DFT results

formula; system; method; remark; adsorption energy before reaction (negative if bound) [eV]; reaction energy (from the separated reactants to the product) [eV]
amorphous SiO2 surface with 1.4 free OH/nm²; etch step (*O)3SiF + H2O(g) → (*O)2SiF(OH) + *OH (H2O breaking the Si-O back bond), fourfold-coordinated Si, initially 1.58 Å from F and 1.63/1.63/1.65 Å from its O neighbors, 1.65 Å bond dissociates, 1.45 nm² simulation cell; RPBE//r2SCAN+rVV10; "not checked against measurements; one patch of a glass that a learned potential made; one site of one small amorphous model; the surface is metastable, as it has a lower form"; -0.29; -1.20